Computed values

HISS run on H-decorated V_Ga near the Si3N4/polar-face Al0.25Ga0.75N interface, depth 3.2 Å in Al0.25Ga0.75N from interface 1 between metal-polar (0001) Al0.25Ga0.75N and Si3N4 (remark: one site in one model; a metastable level in HSE06; the defect moves or rebonds away from this site; includes a wider rearrangement of the stack; a broken-symmetry spin state; the same calculation in HSE06 missed its lab check) finished: transition level above valence band of Al0.25Ga0.75N (+2/+1) = 0.40 eV
TASK run on N_O near the Al2O3/Al0.25Ga0.75N(0001) interface, 2.9 Å deep in a-Al2O3 on N-face Al0.25Ga0.75N (000-1), interface 2, 3 Al neighbours (remark: one site in one model; one charge is only metastable; its depth differs with its charge; the same calculation in HSE06 missed its lab check) finished: transition level above valence band of Al0.25Ga0.75N (+1/0) = -0.46 eV
TASK run on Ga_Si near the interface of the SiO2-capped polar faces of Al0.25Ga0.75N, 5.8 Å deep in a-SiO2 on N-face Al0.25Ga0.75N (000-1), interface 2, 4 O neighbours (remark: one site in one model; includes a wider rearrangement of the stack; involves a charge at which the stack's own anions bond to each other; the same calculation in HSE06 missed its lab check) finished: transition level above valence band of Al0.25Ga0.75N (+1/-1) = 0.06 eV